r2SCAN gives Ti3VIr2 in No. 47 an average volume per atom of 14.9 Å^3/atom. r2SCAN gives Sr4Al6O12Se in I-43m an average volume per atom of 17.6 Å^3/atom.